Simulation summary

AuCd2H2Ir (P4/mmm, No. 123) / r2SCAN meta-GGA / bulk modulus 118 GPa